Calculated properties

ZrTi2Rh in P4/mmm, No. 123 | r2SCAN (remark: metallic, and in good metals electrons carry most of the heat) | bulk modulus divided by modulus of rigidity: 3.03 | speed of longitudinal sound waves: 5.26 km/s | transverse acoustic velocity: 2.52 km/s | mean acoustic wave velocity: 2.83 km/s | Debye temperature θD: 327 K | minimal lattice thermal conductivity (k_min): 0.86 W/mK